DFT results

At the r2SCAN level, BeZn3O4 (space group I-42m) (at 2.5 GPa) (remark: without LO-TO splitting) shows a maximum zone-center phonon frequency (no LO-TO splitting) of 692 cm-1.
At the SCAN+rVV10 level, silicon diselenide (space group Ibam) (at 6 GPa) shows an atomic volume of 22.5 Å³/atom.
According to MACE-MPA-0 (machine-learned potential), Au2In (space group Fd-3m) (remark: without LO-TO splitting) has a maximum zone-center phonon frequency (no LO-TO splitting) of 187 cm-1.
According to r2SCAN, In4As3Sb (space group P3m1) (remark: without LO-TO splitting) has a maximum zone-center phonon frequency (no LO-TO splitting) of 219 cm-1.
According to HSE06, CdCu2O3 (space group Pmmn) has a formation enthalpy of -0.60 eV per atom.
At the HSE06 level, YTiN2 (space group R-3m) (remark: without LO-TO splitting) shows a maximum zone-center phonon frequency (no LO-TO splitting) of 604 cm-1.
According to OFR2, Nb3VO10 (space group Pm) (remark: doubtful: it includes the strain energy of another functional's geometry) has a formation enthalpy of -2.65 eV per atom.
At the HSE06 level, VNi6In (space group P4/mmm) (remark: doubtful: it includes the strain energy of another functional's geometry) shows a formation enthalpy of -0.11 eV per atom.
At the PET-OMAD-S (machine-learned potential) level, Pb3S2Te (space group P-3m1) (remark: without LO-TO splitting) shows a maximum zone-center phonon frequency (no LO-TO splitting) of 202 cm-1.
According to r2SCAN, Sc3Ru2Pt (space group Cmmm) has a ρ(300 K) of 5.5 uOhm cm.
According to HSE06, MgZrIrIn (space group F-43m) has a computed band-gap energy of 1.11 eV.
According to r2SCAN+D3(BJ), CdZn2HgSeTe3 (space group Cm) (-1% biaxial strain in the (001) plane) has a strain-induced change in total energy of 0.996 meV atom⁻¹ and an avg. in-plane stress (+ = tension) of -0.540 GPa.
At the optB88-vdW level, Na2TiCrSe4 (space group P2/m) (remark: doubtful) shows a DOS within ~0.2 eV of E_F of 0.440 states/eV per atom.
At the r2SCAN level, Pt5Ga (space group C2/m) shows a wavenumber of the lowest-lying optical phonon at the Brillouin zone centre (negative if imaginary) of 37.30 cm-1.
According to PBEsol, BaCaSb (space group P4/nmm) has a formation enthalpy of -0.88 eV per atom.
According to PBEsol, In5GaP4Sb2 (space group P3m1) has a formation enthalpy of -0.11 eV per atom.
According to PET-MAD-S 1.6+D3(BJ) (machine-learned potential), LiH4WNS4 (space group I-4) has a formation enthalpy of -0.65 eV per atom.
At the r2SCAN level, Al2Ga2N2AsSb (space group Pmm2) shows an atomic volume of 18.0 Å³/atom.
According to HSE06, Nb2CrCu (space group Fm-3m) (remark: doubtful: it includes the strain energy of another functional's geometry) has a formation enthalpy of 0.38 eV per atom.
At the r2SCAN level, SrAl2S4 (space group I422) shows an a of 7.494 Å, a c of 5.895 Å, a ρ of 2.707 g/cm^3 and a mean distance to the closest neighbouring atom of 2.390 Å.
At the HSE12 level, LaYBi2 (space group R-3m) (+1% biaxial strain in the (10-10) plane) shows an atomic volume of 34.3 Å³/atom.
According to PET-OMAD-S (machine-learned potential), Sn4SiGe3 (space group R3m) has a wavenumber of the lowest-lying optical phonon at the Brillouin zone centre (negative if imaginary) of 31.41 cm-1.
According to LDA, CrAu4 (space group C2/m) (+4.5% biaxial strain in the (001) plane) has a magnetization M of 0.00 μ_B/atom.
According to SevenNet-0 (machine-learned potential), Zr2NiGe (space group P21/m) (remark: doubtful: it relaxed to a cell whose proportions differ from the given one's by over 8%) has an arithmetic mean of the Voigt and Reuss shear moduli of 25.65 GPa, a VRH Young's modulus of 72.22 GPa, a ν_VRH of 0.407, a longitudinal wave speed c_L in a polycrystal of 4.781 km s⁻¹, a v_t (polycrystal) of 1.889 km s⁻¹ and a Debye temperature from elastic constants of 242.6 K.
At the LDA level, MgPt2In (space group P4/mmm) shows a DOS within ~0.2 eV of E_F of 0.265 states/eV per atom.
At the HSEsol level, Ca3AlN3 (space group P4/mmm) shows a wavenumber of the lowest-lying optical phonon at the Brillouin zone centre (negative if imaginary) of 113.8 cm-1.
According to r2SCAN, Sn5GeSi3C (space group Cm) (-1.5% biaxial strain in the (001) plane) has an atomic volume of 24.5 Å³/atom.
According to PBEsol+U, Cu2AlGaTe4 (space group I-4) (remark: doubtful) has a direction-averaged optical dielectric constant of 10.37 and a long-wavelength refractive index n_∞ averaged over polarisation directions of 3.219.
According to PET-MAD-S 1.6 (machine-learned potential), CsLiHgS2 (space group I-4m2) has a formation enthalpy of -1.07 eV per atom.
According to PBEsol, Cd3PbSn2S6 (space group Pm) has a Debye temperature from elastic constants of 229.2 K.
At the r2SCAN+rVV10 level, KSnBrI2 (space group P21/m) shows an orientationally averaged effective hole mass (harmonic average) of 0.898 m_0, an arithmetic mean of the Voigt and Reuss shear moduli of 8.83 GPa, a VRH Young's modulus of 22.34 GPa and a ν_VRH of 0.265.
At the GW (G0W0 from HSE06) level, high-pressure δ-vanadium pentoxide shows a computed band-gap energy of 2.85 eV. Experiment gives V2O5 (Pmmn) a band gap of 2.1 eV.